DFT results

1. ordered Ta0.6875Nb0.3125 (Pm, No. 6): r2SCAN (ρλ)_max (worst transport axis) 5.08 ×10⁻¹⁶ Ω m²